## α-Al2O3 in R-3c, V_Al-Ge_Al associate, charge -1, spin 1/2, about C1 symmetry, nucleus: Ge with 6 O at 1.84 to 1.95 Å, part of the defect, 7.94 Å from the atom with the most spin
HSE06 results
CQ(⁷³Ge): -8.23 MHz
asymmetry of the EFG tensor: 0.14
Voronoi spin population of the atom: 0.000 electrons

## Zr in P63/mmc, Os diffusing by the vacancy mechanism, replacing zirconium, with a zirconium-site vacancy as its partner
optB86b-vdW on r²SCAN geometries results
remark: the same calculation in r2SCAN missed its lab check on differences between solutes
activation energy for diffusion including vacancy formation, thermal equilibrium vacancies: 2.94 eV
activation energy of diffusion at a fixed vacancy concentration: 0.77 eV

## the reaction Ru(acac)3* → Ru(acac)2* + acac* on Ru(0001) precovered with 5.0 CH3 per nm², 1.59 nm² cell, acac: acetylacetonate
rev-vdW-DF2 results
remark: the barrier may be too high, as the path starts above the reactants' lowest state; a lower path may have been missed
d(Ru–O) at the transition state for the bond being cleaved: 2.48 Å
absolute value of the transition-state imaginary frequency, frozen slab: 79 cm⁻¹
total net Bader charge of the adsorbed species in the TS geometry: -0.84 e
E_ZPE(TS) − E_ZPE(IS): -0.04 eV

## monoclinic HfO2 in P21/c, S on O's site next to a vacancy of O, charge +1, spin 1/2, on the O site with 3 Hf at a mean 2.08 Å and the O site with 3 Hf at a mean 2.08 Å, about C1 symmetry, nucleus: Hf with 6 O at 2.04 to 2.22 Å, with the most spin
r²SCAN on HSE06 geometries results
Voronoi spin population of the atom: 0.226 electrons

## O vacancy in the near-interface region of SiO2 on polar-face Al0.25Ga0.75N, 3.6 Å into a-SiO2 from interface 1, where SiO2 meets the metal-polar (0001) face of Al0.25Ga0.75N, site with 2 bonds to Si
TASK results
remark: one site in one model; the same calculation in HSE06 missed its lab check
Fermi level position above the Al0.25Ga0.75N VBM where the stable charge state changes between +2 and +1: 2.15 eV
Fermi level position above the Al0.25Ga0.75N VBM where the stable charge state changes between +1 and 0: 2.27 eV

## C substituting for O, with H added, near the a-SiO2/a-InGaZnO4 interface, in the amorphous SiO2, 1.2 Å away from interface 1
HSE06 results
remark: one site in one model; a metastable level; its depth differs with its charge; this method missed its lab check
+1/0 CTL referenced to the VBM of amorphous InGaZnO4: 2.22 eV

## the reaction AlF* → Al* + F* on Al-terminated D023-ZrAl3(110)
harmonic transition-state theory on r²SCAN+rVV10//rev-vdW-DF2 results
remark: the same calculation in rev-vdW-DF2 missed its lab check on barriers
log10 of the forward rate constant in s⁻¹ at 200 °C: 7.8
log10 of the forward rate constant in s⁻¹ at 300 °C: 8.6
log10 of the forward rate constant in s⁻¹ at 400 °C: 9.2
log10 of the reverse rate constant in s⁻¹ at 300 °C, per site at unit coverages: 6.9
log10 of the fraction of gas-phase collisions with the surface that lead to reaction at 300 °C: 0.0

## a shorted capacitor of tetragonal (P4mm) PbZr0.5Ti0.5O3 (001) between TiC(001) electrodes, 16 cation planes thick, ending in (Zr,Ti)O2 below and PbO above, ordered alloy, rock-salt TiC strained to fit the film, abrupt single-domain model, polarized toward the top interface, planes counted from the interface that the polarization points away from
r²SCAN+rVV10 results
remark: not checked against measurements; the electrode is strained by up to 7.7%
average Bader charge of the cations in cation plane 13: 2.46 e
average Bader charge of the cations in cation plane 14: 1.40 e
average Bader charge of the cations in cation plane 15: 2.46 e
average Bader charge of the cations in cation plane 16: 1.02 e

## N,H-codoped polar orthorhombic HfO2 (Pca2_1) with N on 1.56% and H on 1.56% of the anion sites, Hf32O62NH simulation cell under stress-free conditions, homogeneous 180° switching through the Pbcm structure with oxygen crossing the metal-atom planes
PBEsol results
remark: the same calculation in r2SCAN+rVV10 missed its lab check; real films switch at far lower fields
Ec,int from the path's maximum slope, forward direction: 20.4 MV/cm
backward intrinsic coercive field (maximum-slope estimate from the switching path): 20.5 MV/cm

## am-Ta2O5 with a surface OH concentration of 4.7 per nm², surface Ta atom (bonded to 6 O; 3.8 Å below the adsorbate-free surface's top heavy atom) beside the adsorbed product of the step O-H* + O-Ta(NtBu)(NEt2)2* → (O)2Ta(NtBu)(NEt2)* + HNEt2 (earlier: Ta(NtBu)(NEt2)3 binds at O-H and loses NEt2 as HNEt2), coverage = 0.79/nm2
r²SCAN ΔSCF on r²SCAN+rVV10 geometries results
remark: its lab check passed, but had no case like this; one small patch, and a learned potential made the glass; the surface is metastable, as it has a lower form; its calibration, in a metal, may not carry over; the product may have lower forms; less sure for a transition metal in a compound
binding energy Eb of the tantalum 4f7/2 level with respect to the vacuum level of the surface without adsorbates (calibrated to one measured line): 31.02 eV

## amorphous In-Ga-Zn oxide (In:Ga:Zn = 3:2:1), Ga atom (bonded to 4 O; 3.66 Å from the defect) at an O vacancy holding one H (charge -1; as H on metal; the missing O was bonded to 2 In and 2 Ga; nearest metals Ga at 1.6 Å, In at 2.1 Å, Ga at 2.2 Å, In at 2.8 Å and Zn at 3.4 Å)
r2SCAN results
remark: such values missed their lab check; a learned potential made the glass; it may ionize in a larger cell; metals trap two of the electrons, and in HSE06 such forms are almost never as stable as charge +1
⁷¹Ga quadrupolar coupling constant C_Q: 19.9 MHz
asymmetry ηQ of the quadrupole coupling tensor: 0.30

## amorphous Ga-Zn mixed oxide with a molar Ga-to-Zn ratio of 1:1, O atom (neighbours Ga at 1.89 Å (which has 3 O), Ga at 1.90 Å (4 O), Zn at 1.95 Å (4 O); 3.06 Å from the defect) at an O vacancy with one H 3.2 Å away (charge 0; as H on metal; the missing O was bonded to 2 Ga and 1 Zn; the metals nearest to the vacant site are Ga at 1.6 Å, Zn at 1.7 Å, Zn at 2.6 Å, Ga at 3.1 Å and Ga at 3.2 Å)
r2SCAN results
remark: not checked against measurements; a learned potential made the glass; this form is never the stable one in HSE06
¹⁷O a_iso: -38.2 MHz
oxygen-17 principal hyperfine parameter A of smallest magnitude: -28.0 MHz
principal ¹⁷O HFCC (middle in magnitude): -28.1 MHz
¹⁷O hyperfine tensor eigenvalue of greatest magnitude: -58.4 MHz

## B3 AlSb, Fe_i, defect conc. 1E20/cm3, q = +1, 3 unpaired e⁻, excl. free-carrier scattering
PBEsol (partly with r²SCAN force constants) + T-matrix and Boltzmann transport results
remark: the same calculation in r2SCAN missed its lab check on dopants that give free carriers; the defect's scattering is probably a little low; leaves out scattering by the defect's spin or reorientation; sensitive to a small gap between the defect's levels
κL reduction at 300 K: 45 %
300 K thermal resistivity rise due to defects: 20 m K/kW

## amorphous oxide with a metal composition of In:Ga:Zn = 3:1:1, Ga atom (bonded to 4 O; 2.89 Å from the defect) at an O vacancy with one H 2.9 Å away (charge -1; as H on metal; the missing O was bonded to 2 In, 1 Ga and 1 Zn; the metals nearest to the vacant site are In at 1.4 Å, Ga at 1.7 Å, In at 2.5 Å, Zn at 2.5 Å and In at 3.6 Å)
HSE06 on r²SCAN geometries results
remark: such values missed their lab check; a learned potential made the glass; metals trap two of the electrons, and in HSE06 such forms are almost never as stable as charge +1
⁷¹Ga quadrupolar coupling constant C_Q: -20.8 MHz

## amorphous In-Zn oxide (In:Zn = 1:5), H atom (neighbours Zn at 1.66 Å (which has 3 O), Zn at 1.68 Å (3 O); nearest O at 2.60 and 2.76 Å) at interstitial H (charge -1; as H on metal; nearest metals Zn at 1.7 Å, Zn at 1.7 Å, Zn at 2.9 Å, Zn at 3.1 Å and Zn at 3.2 Å)
r2SCAN results
remark: such values missed their lab check, which had only other elements; a learned potential made the glass; usually not the lowest form at this charge
NQCC C_Q for ²H: 0.057 MHz
asymmetry ηQ of the quadrupole coupling tensor: 0.56

## baddeleyite (ZrO2), V_O-La_Zr associate, charge +2, spin 1/2, on the O site with 3 Zr at a mean 2.09 Å, about C1 symmetry, nucleus: La with 7 O at 2.24 to 3.00 Å, part of the defect, 3.29 Å from the atom with the most spin
PBEsol on HSE06 geometries results
Voronoi spin population of the atom: -0.003 electrons

## amorphous In-Zn oxide (In:Zn = 1:1), H atom (neighbours Zn at 1.60 Å (which has 3 O), Zn at 1.71 Å (3 O); nearest O at 2.83 and 2.91 Å) at an O vacancy holding one H (charge +1; as H on metal; the missing O was bonded to 1 In and 2 Zn; nearest metals Zn at 1.8 Å, Zn at 1.9 Å, In at 2.4 Å, In at 3.4 Å and Zn at 3.5 Å)
HSE06 on r²SCAN geometries results
remark: such values missed their lab check, which had only other elements; a learned potential made the glass
NQCC C_Q for ²H: 0.065 MHz
asymmetry ηQ of the quadrupole coupling tensor: 0.51

## Zr(OH)2Cl2 + H2O → Zr(OH)3Cl + HCl (gas-phase protonolysis)
transition-state theory with Eckart tunneling on ωB97M-V//ωB97X-D3(BJ) results
remark: this method missed its lab check on rates
common logarithm of the limiting high-pressure reaction probability per collision at 100 °C: -7.1
common logarithm of the limiting high-pressure reaction probability per collision at 200 °C: -6.5
common logarithm of the limiting high-pressure reaction probability per collision at 300 °C: -6.0
common logarithm of the limiting high-pressure reaction probability per collision at 400 °C: -5.7

## Al5W in P6322, rearranged defect that started as C on the W site
r2SCAN results
remark: a host atom left its site as it relaxed
relaxation volume in a 216-site supercell: 7.3 Å3
d_min(defect–Al): 1.94 Å
distance between the C defect atom and the centre of its original site: 1.68 Å

## surface reaction AlH3Cl_ads → AlH2Cl_ads + H_ads on single-crystal Mo(110)
harmonic transition-state theory on optB88-vdW//rev-vdW-DF2 results
remark: the same calculation in rev-vdW-DF2 missed its lab check on barriers; the path may not begin at the reactant's pose; no saddle was found on the path
log10 of the reverse rate constant in s⁻¹ at 300 °C, per site at unit coverages: 7.3

## Ti–O bond scission in Ti(OH)3-OTi(OH)3, a molecular model of TiO2, via acidic hydrolysis with H3O⁺ in water, 1 M etchant, no further explicit water, hydrolysis
ωB97M-V/SMD//B3LYP-D4 results
remark: this method missed its lab check; the metal has fewer neighbors than in many solids, so may react far more easily than its film; the metal may hold too few waters; with so few waters the barrier may be far off; ωB97M-V's barriers on metals are below measured ones; forms with a further bridge, which can be much lower, were left out
Gibbs free energy barrier at 25 °C (largest rise from the reactants or any preceding minimum): 52.3 kJ mol⁻¹
log10 of the pseudo-first-order Eyring rate constant per bond in s⁻¹ at 25 °C and 1 mol/L etchant: 3.6

## α-cristobalite SiO2(101) with 4.9 single silanols per nm², loss peak (mostly the O-H stretch of weakly hydrogen-bonded OH bonded to Si; the lower in wavenumber of 2 such) in the infrared difference spectrum (after less before, reacting groups only, field normal to the surface, 20 cm-1 line width) of the step Al-O-H* + HfCl4 → Al-O-HfCl3* + HCl (earlier: AlMe3 monomer binds at O-H and loses Me as CH4, then H2O replaces the grafted group's Me with OH, releasing CH4 (twice)), 1.6 nm² cell
r²SCAN+rVV10 results
remark: not checked against measurements; the product may have lower forms
IR int. loss (normalized per cell, height-matched single line): 16 km/mol

## tetragonal (P42/nmc) Hf0.5Zr0.5O2 with Ca on 3.12% of the cation sites and W on 3.12% of the cation sites, stress-free, one quasi-random Hf15Zr15CaWO64 cell
HSE06 on r²SCAN+rVV10 geometries results
remark: the same calculation in r2SCAN+rVV10 missed its lab check
relative energy with respect to the ferroelectric Pca2_1 phase: 33.7 meV per formula unit

## the second transition state in the aqueous cleavage of the Si-N bond of Si(OH)3-NHSi(OH)3 (a cluster model of silicon nitride) by HF with H3PO4, 3 further explicit waters, etchant at 1 mol/L, its parts already together, associative path; at this point: Si-N breaks
B3LYP-D4/C-PCM results
d(Si–N) for the bond to the leaving group: 2.410 Å
imaginary frequency (absolute value): 149 cm⁻¹

## amorphous oxide with a metal composition of In:Ga:Zn = 2:3:1, O atom (bonded to 2 In and 1 Ga at 1.84 to 2.17 Å), pristine, quenched model 8
LAK on r²SCAN geometries results
remark: such values missed their lab check; a learned potential made the glass
¹⁷O C_Q: 6.04 MHz

## a single Ir adatom on Ir(110)-(1×2), with missing rows
transition-state theory on r²SCAN+rVV10 results
remark: this method missed its lab check on barriers; the prefactor is assumed, and may be tenfold off
Γ_hop per path in the second easiest direction at 25 °C: 2.9e-14 s⁻¹
Γ_hop per path in the second easiest direction at 100 °C: 4.2e-09 s⁻¹
Γ_hop per path in the second easiest direction at 250 °C: 0.0031 s⁻¹
Γ_hop per path in the second easiest direction at 400 °C: 5.7 s⁻¹

## hydroxylated rutile SnO2(110) with 4.7 on-top OH and 4.7 bridging OH per square nanometre, reaction OH* + phenol → OPh* + H2O (surface group's replacement), slab model with a 1.29 nm² lateral cell
r²SCAN+rVV10 results
remark: sensitive to the slab's thickness
formed Sn-O bond length in the final state (FS): 2.05 Å

## Al8SbAs7 in F-43m, Ca_Al, ordered-alloy host, Wyckoff position 16e, coordinated by 4 As atoms (mean bond length 2.48 Å)
r2SCAN results
distance between Ca and its nearest neighbor As in the -1 charge state: 2.76 Å
Δr(Ca) from the lattice site, q = -1: 0.04 Å

## the reaction Hf(NH)Cl* + H* → Hf(NH)* + HCl* on Hf/N-terminated HfN(100)
RPBE//rev-vdW-DF2 results
remark: freeing the products takes more than this barrier; the path's real top is probably higher; only an estimate, as no saddle converged; a reactant or product has no intact minimum
Ea relative to separately adsorbed reactants: 3.03 eV

## dissociation of adsorbed (CH3)2NNH2 into adsorbed CH3N(CH2)NH2 and H on Cl-precovered Rh(111) (6.0 Cl atoms per nm²), slab area 1.01 × 10⁻¹⁴ cm² per cell
harmonic transition-state theory on optB88-vdW//rev-vdW-DF2 results
remark: the same calculation in rev-vdW-DF2 missed its lab check on clean surfaces' barriers; any barrier to entering the layer is left out; may be too fast, as any rise to the separated fragments isn't counted
log10(reaction probability per collision from the gas) at 300 °C, site blocking by the layer ignored: 0.0

## Cl-covered Si(111) at 5.2 Cl atoms/nm², starting from the clean (2×2) reconstruction with adatoms and rest atoms, periodic surface cell, 1.53 nm² in area
r²SCAN+rVV10 results
remark: a rebuilt layer, which a real surface needn't reach; this method missed its lab check on level shifts
vacuum-referenced VBM of the slab's upper half: -5.69 eV
conduction band minimum of the slab's upper half relative to vacuum: -4.65 eV

## hydroxylated (001) surface of anatase TiO2 with 4.7 terminal OH groups per nm², Ti atom (in F2HOTi; bonded to 2 F and O, and to 2 O of the surface) of the adsorbed product of the step O-TiF3* + H2O → O-TiF2(OH)* + HF (earlier: TiF4 binds at O-H and loses F as HF), coverage = 0.78/nm2
PBEsol ΔSCF on r²SCAN+rVV10 geometries results
remark: its lab check passed, but had no case like this; the real surface's full reconstruction is left out; its calibration, in a metal, may not carry over; the product may have lower forms; less sure, as electrons probably drifted into a level that the hole pulls down; less sure for a transition metal in a compound
binding energy Eb of the titanium 2p3/2 level with respect to the vacuum level of the surface without adsorbates (calibrated to one measured line): 463.40 eV